First-principles data

Q: What does HSE06 on r2SCAN+rVV10 geometries give for an unsupported 3-cation-layer (110) slab cleaved from ferroelectric o-ZrO2 (Pca21) (bare slab, polar direction along c) (remark: not checked against measurements; the film left that phase as it relaxed, and what it became depends on the search)?
A: The excess energy per surface area (mean of both faces, relative to the crystal) is 1.428 J/m², the energy relative to the bulk monoclinic (P21/c) phase is 1166.6 meV per cation and the magnitude of the difference between its faces' vacuum levels is 0.00 eV.

Q: What does r2SCAN on r2SCAN+rVV10 geometries give for an unsupported 5-cation-layer (111) slab cleaved from ferroelectric o-Hf0.5Zr0.5O2 (Pca21) (c-axis polarization, Hf and Zr occupying alternate planes, 1×2 lateral cell, adsorbed F⁻ on the positive face and F on O sites on the negative face, each at a coverage of 3 per 91 Å²) (remark: not checked against measurements; includes the effect of the field from its faces' net charge)?
A: The excess energy per surface area (mean of both faces, relative to the crystal and free HF and H2O at 0 K) is 0.651 J/m², the energy relative to the bulk monoclinic (P21/c) phase and free HF and H2O at 0 K is 239.1 meV per cation and the energy change from the bare film (per pair of charges put on the faces, taking up HF and giving off H2O, negative if favorable) is -2.880 eV.

Q: What does r2SCAN+rVV10 give for a free-standing HfO2 slab (parent phase: monoclinic P21/c, orientation: (111), cation layers: 2) (lateral cell dimensions optimized, as-cut areas used, no adsorbates) (remark: not checked against measurements; the film left that phase as it relaxed, and what it became depends on the search)?
A: The excess energy per surface area (mean of both faces, relative to the crystal) is 1.158 J/m², the energy relative to the bulk monoclinic (P21/c) phase is 877.7 meV per cation and the magnitude of the difference between its faces' vacuum levels is 0.00 eV.